Within DFT (r2SCAN), a defect pair of In-site Si and an In vacancy in indium phosphide (net charge -2 e) (remark: such values missed their lab check, which had only other elements; one k-point can split like atoms by about 0.3 eV) is found to have an initial-state P 2p core-level shift ΔEB with respect to the perfect crystal for the atom at 1.1 Å from the defect centre of -0.66 eV, an initial-state P 2p BE shift vs. the perfect crystal (avg. of 2 atoms, 3.0 Å from defect center) of -0.99 eV, an initial-state P 2p BE shift vs. the perfect crystal (avg. of 2 atoms, 3.1 Å from defect center) of -0.06 eV, an initial-state In 3d BE shift vs. the perfect crystal (avg. of 2 atoms, 3.4 Å from defect center) of -0.38 eV, an initial-state In 3d BE shift vs. the perfect crystal (avg. of 2 atoms, 3.5 Å from defect center) of -0.46 eV and an initial-state P 2p core-level shift ΔEB with respect to the perfect crystal for the atom at 4.1 Å from the defect centre of -1.04 eV.